First-principles data

When a (101) slab of Nb2Pt (≈12 Å thick, Nb → Hf substitution at the outermost Nb sites) is calculated with HSE12s, the near-Fermi-level density of states (DOS, window half-width ≈ 0.2 eV) is 0.820 states/eV per atom.

We ran vdW-DF-C09 on a Ga2HfNb2(100) slab (space group P4/mbm, No. 127) (10.5 Å slab) and found that its near-Fermi-level density of states (DOS, window half-width ≈ 0.2 eV) is 1.018 states/eV per atom.

We ran r2SCAN on a (100) slab of Fe4NiPd2Pt2 (thickness t ≈ 11 Å (ordered-cell indices), Mn substitution at the outermost Pd sites) and found that its near-Fermi-level density of states (DOS, window half-width ≈ 0.2 eV) is 0.653 states/eV per atom, its spin polarisation in the vicinity of the Fermi level is -52.22 % and its largest local magnetic moment (spin contribution) is 4.017 μB.

When the (100) surface of NiSi (space group Pmmn) (8.8 Å film) is calculated with r2SCAN, the near-Fermi-level density of states (DOS, window half-width ≈ 0.2 eV) is 0.376 states/eV per atom.

When a Fe(11-20) slab (space group P6/mmm, No. 191) (9.5 Å slab) is calculated with MGGAC, the near-Fermi-level density of states (DOS, window half-width ≈ 0.2 eV) is 0.823 states/eV per atom, the spin polarisation in the vicinity of the Fermi level is -70.45 % and the largest local magnetic moment (spin contribution) is 2.888 μB.

We ran LDA on a two-dimensional (2D) nanosheet of SbTe2Ti2 (space group R-3m, No. 166) (number of layers: 3) and found that its near-Fermi-level density of states (DOS, window half-width ≈ 0.2 eV) is 0.688 states/eV per atom.

We ran r2SCAN on In2Mg5Sr (space group Immm, No. 71) and found that its near-Fermi-level density of states (DOS, window half-width ≈ 0.2 eV) is 0.366 states/eV per atom.

We ran r2SCAN on the (100) surface of Hf2Ti3Ge4 (space group P21/c) (12.9 Å film) and found that its near-Fermi-level density of states (DOS, window half-width ≈ 0.2 eV) is 0.690 states/eV per atom.

We ran LDA on a Ca2InIr2(100) slab (space group P4/mbm, No. 127) (10.3 Å slab) and found that its near-Fermi-level density of states (DOS, window half-width ≈ 0.2 eV) is 0.501 states/eV per atom.

We ran LDA (VWN) on PdRh2Ru (space group P4/mmm, No. 123) and found that its near-Fermi-level density of states (DOS, window half-width ≈ 0.2 eV) is 1.160 states/eV per atom and its average electron speed at the Fermi level is 4.334 10⁵ m/s.

When Ag5Al (space group P-62m) is calculated with HSEsol, the near-Fermi-level density of states (DOS, window half-width ≈ 0.2 eV) is 0.218 states/eV per atom.

When a (110) slab of Pt2RhTi3 (film thickness ca. 8 Å, Miller indices {110} in the underlying tetragonal lattice, Pd substitution at the outermost Pt positions) is calculated with PBEsol, the near-Fermi-level density of states (DOS, window half-width ≈ 0.2 eV) is 1.346 states/eV per atom, the spin polarisation in the vicinity of the Fermi level is 0.82 % and the largest local magnetic moment (spin contribution) is 0.082 μB.